Calculated properties

formula, symmetry, theory, formation enthalpy [eV/atom]
MgSr₂BaSi₂O₈, "P3̄m1, No. 164", r2SCAN+rVV10, -3.3